Calculated properties

compound & space group & system & method & remark & result \\
\hline
MoPt & Pmma, orthorhombic & - & PBE+SOC & - & density of states within about 0.2 eV of the Fermi level 0.779 states/eV per atom; mean Fermi velocity 3.364 10⁵ m/s \\
WMo3 & R-3m & - & GGA-PBEsol & - & density of states within about 0.2 eV of the Fermi level 0.584 states/eV per atom; mean Fermi velocity 7.406 10⁵ m/s \\
TiNbGa$_{2}$(110) surface & Pmmm, orthorhombic & thickness t = 9.1 Å & rev-vdW-DF2 & - & density of states within about 0.2 eV of the Fermi level 0.855 states/eV per atom \\
AuGaSTe & R3m & - & MS2 & - & density of states within about 0.2 eV of the Fermi level 0.113 states/eV per atom \\
hcp copper(0001) surface & P6$_{3}$/mmc, hexagonal & thickness t = 10.6 Å & GGA-PBE & - & density of states within about 0.2 eV of the Fermi level 0.350 states/eV per atom \\
L10 NiZn & - & - & DFT-LDA & - & density of states within about 0.2 eV of the Fermi level 0.294 states/eV per atom \\
TaN & - & (10-10) film, about 8 Å thick & GGA-PBE & - & density of states within about 0.2 eV of the Fermi level 0.405 states/eV per atom \\
NiCoB$_{2}$(001) surface & P2$_{1}$/m, monoclinic & thickness t = 5.3 Å & GGA-PBEsol & - & density of states within about 0.2 eV of the Fermi level 0.662 states/eV per atom \\
MoRuAl4 & Cmmm & (100) surface, 9.1 Å film & r2SCAN+rVV10 & - & density of states within about 0.2 eV of the Fermi level 0.816 states/eV per atom \\
PdNiGaAs(100) surface & Pmn2$_{1}$, orthorhombic & thickness t = 3.5 Å & GGA-PBEsol & - & density of states within about 0.2 eV of the Fermi level 0.449 states/eV per atom \\
MoPI & P6$_{3}$mc, hexagonal & - & DFT-LDA & - & density of states within about 0.2 eV of the Fermi level 0.257 states/eV per atom \\
CoNiO$_{4}$ & P2/m, monoclinic & - & GGA-PBEsol & - & density of states within about 0.2 eV of the Fermi level 0.513 states/eV per atom; spin polarisation near the Fermi level -67.89 %; largest spin moment on one atom 0.701 μB \\
palladium(111) surface & - & thickness t = 4.5 Å & GGA-PBE & - & density of states within about 0.2 eV of the Fermi level 2.363 states/eV per atom \\
Nb$_{4}$C$_{3}$(11$\bar{2}$0) surface & R3m, rhombohedral & thickness t = 7.8 Å & GGA-PBE & - & density of states within about 0.2 eV of the Fermi level 0.706 states/eV per atom \\
W$_{2}$Ta & P$\bar{3}$m1, trigonal & - & r²SCAN & - & density of states within about 0.2 eV of the Fermi level 0.435 states/eV per atom; mean Fermi velocity 7.262 10⁵ m/s \\
Ga$_{3}$AsSb$_{2}$ & P3m1, trigonal & - & revPBE & doubtful & density of states within about 0.2 eV of the Fermi level 0.026 states/eV per atom \\
rock-salt hafnium nitride(110) surface & Fm$\bar{3}$m, cubic & thickness t = 9.6 Å & LDA (VWN) & - & density of states within about 0.2 eV of the Fermi level 0.429 states/eV per atom \\
Ni$_{3}$Zn$_{2}$Sn$_{2}$ & C2/m, monoclinic & - & DFT-LDA & - & density of states within about 0.2 eV of the Fermi level 0.445 states/eV per atom \\
potassium & - & slab cut parallel to the (111) plane, ~12 Å thick, outermost K replaced by Cs & DFT-LDA & doubtful & density of states within about 0.2 eV of the Fermi level 1.043 states/eV per atom \\
MgAg$_{3}$(100) surface & I4/mmm, tetragonal & thickness t = 10.2 Å & GGA-PBE & - & density of states within about 0.2 eV of the Fermi level 0.389 states/eV per atom \\
LiAl$_{3}$(100) surface & I4/mmm, tetragonal & thickness t = 10.1 Å & PW91 & - & density of states within about 0.2 eV of the Fermi level 0.395 states/eV per atom \\
Hf3Zr2 & C2/m & (001) surface, 7.2 Å film & GGA-PBE & - & density of states within about 0.2 eV of the Fermi level 1.445 states/eV per atom \\
hafnium carbide & - & slab cut parallel to the (001) plane, ~9 Å thick, outermost Hf replaced by Nb & GGA-PBEsol & - & density of states within about 0.2 eV of the Fermi level 0.205 states/eV per atom \\
Ti$_{5}$Nb(010) surface & Cm, monoclinic & thickness t = 8.5 Å & GGA-PBE & - & density of states within about 0.2 eV of the Fermi level 1.440 states/eV per atom \\